compound  symmetry  case  method  electron work function [eV]  experiment
Fe8Ga  C2/m  (110) surface  DFT-r2SCAN  4.4  -
Mo5Ga  P-3m1  (0001) surface  DFT-r2SCAN  4.6  -
blue gold (In2Au)  -  (111) face  DFT-r2SCAN  4.1  -
orthorhombic Al2Fe3Si4(114) surface  Cmcm, #63  spin-restricted  DFT-r2SCAN  4.7  -
skutterudite Ir2Sn3Te3(10-11) surface  -  -  r²SCAN+rVV10  4.6  -
orthorhombic Nb3B4(114) surface  Immm, #71  -  DFT-r2SCAN  3.8  Nb3B4 (Immm): work function 3.88 eV (extrapolated to 0 K from linear high-temperature dependence)
rhombohedral OsWNb3(11-20) surface  R-3m, #166  -  DFT-r2SCAN  4.5  -
NbMo7  P4/mmm  (113) surface  DFT-r2SCAN  4.2  -
Th2SiC  R-3m  (10-14) surface  r²SCAN+rVV10  3.7  -
orthorhombic TaZn3N4(010) surface  Pmn2_1, #31  -  DFT-r2SCAN  5.5  -
monoclinic CdHgAgTe3(001) surface  C2/m, #12  -  r²SCAN+rVV10  6.2  -
monoclinic PdBa2Si(10-1) surface  P2_1/m, #11  -  DFT-r2SCAN  2.2  -
tetragonal InTaRh2(112) surface  I4/mmm, #139  -  DFT-r2SCAN  4.4  -
rhombohedral Os2Re3Ta4Lu(11-20) surface  R-3m, #166  -  DFT-r2SCAN  4.6  -
monoclinic CaAs2(101) surface  P2_1/m, #11  -  r²SCAN+rVV10  3.5  -
tetragonal Ga2Mn5Si(116) surface  I4/mmm, #139  -  DFT-r2SCAN  4.4  -
tetragonal AlZn2Nb(111) surface  P4/mmm, #123  -  DFT-r2SCAN  4.6  -
tetragonal Ga2ZnTa(111) surface  P4/mmm, #123  -  DFT-PBEsol  4.6  -
ThAgZn  P63/mmc  (11-24) surface  DFT-r2SCAN  3.5  -
monoclinic AlAu6Li5(12-2) surface  P2/m, #10  -  DFT-r2SCAN  3.9  -
tetragonal ScSrGe(001) surface  I4/mmm, #139  -  DFT-r2SCAN  2.3  -
orthorhombic Cu2Sr3Ge3(041) surface  Cmcm, #63  -  DFT-r2SCAN  2.7  -
hexagonal Sc8Rb9O16(0001) surface  P-6m2, #187  -  r²SCAN+rVV10  3.5  -
vanadium dioxide(M1)  -  (011) face  DFT-r2SCAN  5.8  VO2 (P21/c): work function 4.81 eV